{"formula": "MgAg2GeO4", "sg": "I-4", "case": "(100) face, 10.0 Å slab", "xc": "DFT-PBEsol", "electron affinity (EA) [eV]": 5.28}
{"formula": "AsS2", "case": "sheet", "xc": "DFT-HSE06", "electron affinity (EA) [eV]": 3.44}